r2SCAN on HSE06 geometries predicts that Sb on N's site in wurtzite AlN in P63mc (charge +1, spin 1/2, about C3v symmetry, nucleus: Al with 4 N at 1.87 to 2.12 Å, 1 Sb at 2.55 Å and 3 Al at 2.61 Å, 2.55 Å from the atom with the most spin) has a quadrupole coupling constant C_Q(²⁷Al) of 12.5 MHz and an atomic spin population (Voronoi partitioning) of 0.083 electrons.
PBEsol on HSE06 geometries gives the C(Al)–Zn(Al) center in α-aluminum(III) oxide (charge +3, spin 3/2, about C3 symmetry, nucleus: Al with 6 O at 1.84 to 2.00 Å, 1.86 Å from the atom with the most spin, mean of 3 alike) (remark: a state with opposed spins is lower; the ground state is unsure) a quadrupole coupling constant C_Q(²⁷Al) of 2.53 MHz and an atomic spin population (Voronoi partitioning) of -0.004 electrons.